Formula; Symmetry; Case; Method; Remark; Energy of formation [eV per atom]
GeSb2Se4; -; sheet; PBE; -; -0.2
MgSnSi2O7; C2, monoclinic; -; PBE; -; -2.5
AlB5As6; P-62m, hexagonal; -; PBE+D3(BJ); -; 0.5
Re2STe3; P3m1, trigonal; -; rSCAN; doubtful: it includes the strain energy of another functional's geometry; 0.1